Simulation summary

| Compound | Space group | System | Method | Phonon frequency below which 50% of the heat is carried [cm-1] | Phonon frequency below which 90% of the heat is carried [cm-1] |
|---|---|---|---|---|---|
| Ni2Sc2O7 | No. 227 | at 300 K | r²SCAN+U | 87 | 245 |
| Sn5Se4 | No. 14 | at 300 K | r²SCAN+rVV10 | 21 | 69 |
| olivine-type Mg2SiSe4 | - | at 600 K | r²SCAN | 46 | 108 |
| ullmannite-type BiIrSe | - | at 600 K | r²SCAN | 50 | 84 |
| BaCaAg2P2 | No. 164 | at 300 K | r²SCAN | 55 | 118 |
| CsGdS2 | P63/mmc | at 300 K | r²SCAN+rVV10 | 51 | 105 |
| Mg3Hf2ZrN6 | No. 12 | at 300 K | r²SCAN | 73 | 260 |
| sodium monosilicide (NaSi) | No. 15 | at 300 K | r²SCAN | 38 | 131 |
| Ca3NbN3 | No. 63 | at 300 K | r²SCAN | 70 | 204 |
| BaMg2Sb2 | I4/mmm | at 600 K | r²SCAN+rVV10 | 55 | 249 |
| cobalt sulfoantimonide (CoSbS) | No. 198 | at 300 K | r²SCAN | 77 | 118 |
| strontium metaborate (SrB2O4) | No. 14 | at 300 K | r²SCAN | 83 | 415 |